| crystal | space group | case | theory | remark | result |
|---|---|---|---|---|---|
| SnAu₂SrSe₄ | I222 | at 4 GPa | HSE06 hybrid DFT | - | calculated band gap 0.85 eV |
| NiPt₂Co₃ | P3m1 | - | SevenNet-l3i5 (machine-learned potential) | - | lowest optical phonon at the zone centre (negative if imaginary) 43.84 cm⁻¹ |
| PtPdHf₁₀ | C2/m | - | r2SCAN+SOC | - | density of states within about 0.4 eV of the Fermi level 1.059 states/eV per atom |
| ordered Mg₀.₂₅Cd₀.₂₅Zn₀.₅O | I4̄m2 | - | r2SCAN meta-GGA | - | lattice constant a 4.437 Å; lattice constant c 8.673 Å; density 6.449 g/cm³; mean distance to the nearest neighbour 2.114 Å |
| Ni₆MnFe₅ | Immm | - | SevenNet-l3i5 (machine-learned potential) | - | volume 11.2 Å³ per atom |
| C4H16B5NO11 | P1 | - | HSE06+D3 | - | longest distance from B to its first shell of neighbours 1.477 Å |
| GaIn₂RbI₄ | P2/m | - | DFT (PBEsol) | - | volume 40.2 Å³ per atom |
| Ti3Pt12Cu | P4/mmm | - | r2SCAN meta-GGA | - | volume 14.9 Å³ per atom |
| Bi2Sb2STe5 | R3m | - | DFT-LDA | - | calculated band gap 0.43 eV |
| AgPAsN | C2 | - | LAK | - | density of states within about 0.4 eV of the Fermi level 0.041 states/eV per atom |
| Ag2Cu2Zn | R-3m | - | DFT (PBEsol) | - | bulk modulus 131 GPa |
| In₃PAs₂ | P4/mmm | - | DFT (PBEsol) | doubtful: the cell's symmetry or starting geometry may have kept it from a lower structure | volume 21.0 Å³ per atom |